PBEsol predicts that Co2Pt3Si10 (#139) (biaxially strained by -1.2% in the (001) plane) has a volume of 14.3 Å³/atom. HSE06@PBE gives a sheet of In3AlGa2Se6 (+2.4% biaxial strain in its plane) a calculated band gap of 2.09 eV. GFN1-xTB (tight binding) gives GeSi3 (C2) (-1.5% biaxial strain in the (001) plane) (remark: doubtful: the gap is so narrow that the bands may be crossed or inverted) a calculated smallest direct gap of 0.272 eV. HSEsol gives a free-standing 2D crystal of AuGaSSe (remark: doubtful: this k-mesh is coarse for a metal) a work function of 4.84 eV.